First-principles data

| formula | functional | remark | result |
|---|---|---|---|
| Ca(111)/KLaTe$_{2}$(0001), fit 2 | r2SCAN+rVV10 with HSE06 band edges | this method failed a lab check: a barrier's change between two metals on one substrate | Φ$_{Bn}$ 1.51 eV; Φ$_{Bp}$ 0.447 eV |
| Cu(100)/Ca$_{2}$Sn(100), fit 4 | r2SCAN+rVV10 with HSE06 band edges | this method failed a lab check: a barrier's change between two metals on one substrate | Φ$_{Bn}$ 0.103 eV; Φ$_{Bp}$ 0.276 eV |
| Pd(100)/CaGeN$_{2}$(001) | r2SCAN+rVV10 with HSE06 band edges | this method failed a lab check: a barrier's change between two metals on one substrate | Φ$_{Bn}$ 2.61 eV; Φ$_{Bp}$ 1.40 eV |
| Au(100)/4H SiC(10-10) | r2SCAN+rVV10 with HSE06 band edges | this method failed a lab check: a barrier's change between two metals on one substrate | Φ$_{Bn}$ 1.86 eV; Φ$_{Bp}$ 1.28 eV |
| VN(100) contact to α-In$_{2}$Se$_{3}$ monolayer (tetrahedral In down) | r2SCAN+rVV10 with HSE06 band edges | this method failed a lab check: a barrier's change between two contacts, against spectra | Φ$_{Bn}$ 0.0471 eV; Φ$_{Bp}$ 1.49 eV |
| Au(100)/AlNbO$_{4}$(001), fit 2 | r2SCAN+rVV10 with HSE06 band edges | this method failed a lab check: a barrier's change between two metals on one substrate | Φ$_{Bn}$ 1.28 eV; Φ$_{Bp}$ 3.84 eV |
| Au(100)/LaOF(001) | r2SCAN+rVV10 with HSE06 band edges | this method failed a lab check: a barrier's change between two metals on one substrate | Φ$_{Bn}$ 4.19 eV; Φ$_{Bp}$ 2.20 eV |
| I4/mmm VNi3(001) on I41/a BaWO4(001) | r2SCAN+rVV10 with HSE06 band edges | this method failed a lab check: a barrier's change between two metals on one substrate | Φ$_{Bn}$ 1.25 eV; Φ$_{Bp}$ 4.96 eV |
| SrPd$_{2}$(110)/InGaP$_{2}$(112) [zincblende (110)] | r2SCAN+rVV10 with HSE06 band edges | this method failed a lab check: a barrier's change between two metals on one substrate | Φ$_{Bn}$ 1.04 eV; Φ$_{Bp}$ 0.740 eV |
| NdGa$_{2}$(0001)/Sr$_{2}$GeSe$_{4}$(100) | r2SCAN+rVV10 with HSE06 band edges | this method failed a lab check: a barrier's change between two metals on one substrate; 4f levels left out | Φ$_{Bn}$ 0.118 eV; Φ$_{Bp}$ 2.51 eV |
| LaBi(100)/MgF$_{2}$(100) | r2SCAN+rVV10 with HSE06 band edges | this method failed a lab check: a barrier's change between two metals on one substrate | Φ$_{Bn}$ 2.15 eV; Φ$_{Bp}$ 7.48 eV |
| SrGe on Si(110) | r2SCAN with HSE06 band edges | - | Φ$_{Bn}$ 0.539 eV; Φ$_{Bp}$ 0.580 eV |
| Bi$_{3}$Se$_{4}$(0001)/cubic C(111) | r2SCAN+rVV10 with HSE06 band edges | this method failed a lab check: a barrier's change between two metals on one substrate | Φ$_{Bn}$ 3.99 eV |
| Ti$_{2}$AlN(0001)/Li$_{3}$Sb(110), fit 4 | r2SCAN+rVV10 with HSE06 band edges | this method failed a lab check: a barrier's change between two metals on one substrate | Φ$_{Bn}$ 0.0386 eV; Φ$_{Bp}$ 0.990 eV |
| Fm-3m Cu(100) on Cmce FeSi2(010) | r2SCAN+rVV10 with HSE06 band edges | this method failed a lab check: a barrier's change between two metals on one substrate | Φ$_{Bn}$ 1.13 eV; Φ$_{Bp}$ 0.493 eV |
| Zn contact on InAlAs$_{2}$(001) | r2SCAN with HSE06 band edges | this method failed a lab check: a barrier's change between two contacts on one III–V crystal; this method failed a lab check: a barrier's change between two nitrides or other such compounds on Si or Ge | Φ$_{Bn}$ 0.550 eV; Φ$_{Bp}$ 0.810 eV |
| Au(110)/AlInAs$_{2}$(100) [zincblende (110)] | r2SCAN+rVV10 with HSE06 band edges | this method failed a lab check: a barrier's change between two metals on one substrate | Φ$_{Bn}$ 0.693 eV; Φ$_{Bp}$ 0.705 eV |
| Zr(10-10)/Cu$_{2}$HgSiSe$_{4}$(010), fit 2 | r2SCAN+rVV10 with HSE06 band edges | this method failed a lab check: a barrier's change between two metals on one substrate | Φ$_{Bn}$ 0.399 eV; Φ$_{Bp}$ 0.641 eV |
| monolayer PtS2 on Cd(0001) | r2SCAN+rVV10 with HSE06 band edges | this method failed a lab check: a barrier's change between two contacts, against spectra | Φ$_{Bn}$ 0.605 eV; Φ$_{Bp}$ 2.05 eV |
| amorphous La0.9Ti0.1O1.55 on GaN | r2SCAN with hybrid band edges | a learned potential made the glass; this method failed a lab check: barrier for electrons | conduction band discontinuity (La$_{0.9}$Ti$_{0.1}$O$_{1.55}$ relative to GaN) 1.85 eV |
| Mg(10-10) contact to MoSSe monolayer (S side down) | r2SCAN+rVV10 with HSE06 band edges | this method failed a lab check: a barrier's change between two contacts, against spectra | Φ$_{Bn}$ 0.277 eV; Φ$_{Bp}$ 1.67 eV |
| AlB2-type YSi$_{2}$(10-11)/AlN(11-20) | r2SCAN+rVV10 with HSE06 band edges | this method failed a lab check: a barrier's change between two metals on one substrate | Φ$_{Bn}$ 2.39 eV; Φ$_{Bp}$ 3.26 eV |
| hexagonal NbN(10-10)/XeF$_{2}$(101) | r2SCAN+rVV10 with HSE06 band edges | this method failed a lab check: a barrier's change between two metals on one substrate | Φ$_{Bn}$ 1.04 eV; Φ$_{Bp}$ 2.84 eV |
| AlB2-type YSi$_{2}$(10-11)/hexagonal MoS$_{2}$(0001) | r2SCAN+rVV10 with HSE06 band edges | this method failed a lab check: a barrier's change between two metals on one substrate | Φ$_{Bn}$ 0.337 eV; Φ$_{Bp}$ 1.11 eV |
| Mo(111)/Dy$_{2}$O$_{2}$Te(103) | r2SCAN+rVV10 with HSE06 band edges | this method failed a lab check: a barrier's change between two metals on one substrate; 4f levels left out | Φ$_{Bn}$ 0.282 eV; Φ$_{Bp}$ 1.39 eV |
| Zr$_{2}$Si(001)/MgO(100) | r2SCAN+rVV10 with HSE06 band edges | this method failed a lab check: a barrier's change between two metals on one substrate | Φ$_{Bn}$ 1.92 eV; Φ$_{Bp}$ 4.77 eV |
| TiSi$_{2}$ contact on InAs(110) | r2SCAN with HSE06 band edges | this method failed a lab check: a barrier's change between two contacts on one III–V crystal; this method failed a lab check: a barrier's change between two nitrides or other such compounds on Si or Ge | Φ$_{Bn}$ -0.401 eV; Φ$_{Bp}$ 0.650 eV |
| NbIr(110)/Bi$_{2}$S$_{3}$(100) | r2SCAN+rVV10 with HSE06 band edges | this method failed a lab check: a barrier's change between two metals on one substrate | Φ$_{Bn}$ 0.0533 eV; Φ$_{Bp}$ 1.57 eV |
| amorphous La$_{0.5}$Ti$_{0.5}$O$_{1.07}$N$_{0.46}$–4H-SiC interface | r2SCAN with hybrid band edges | a learned potential made the glass; this method failed a lab check: barrier for electrons | conduction band discontinuity (La$_{0.5}$Ti$_{0.5}$O$_{1.07}$N$_{0.46}$ relative to 4H-SiC) -0.398 eV |
| Mo(110)/NaF(001) stack | r2SCAN+rVV10 with HSE06 band edges | - | Φ$_{Bn}$ 3.30 eV |
| Bi(0001)/cubic C(111) | r2SCAN+rVV10 with HSE06 band edges | this method failed a lab check: a barrier's change between two metals on one substrate | Φ$_{Bn}$ 4.18 eV; Φ$_{Bp}$ 1.13 eV |
| ThIr$_{5}$(0001)/rhombohedral InSe(0001) | r2SCAN+rVV10 with HSE06 band edges | this method failed a lab check: a barrier's change between two metals on one substrate | Φ$_{Bn}$ 0.418 eV; Φ$_{Bp}$ 0.706 eV |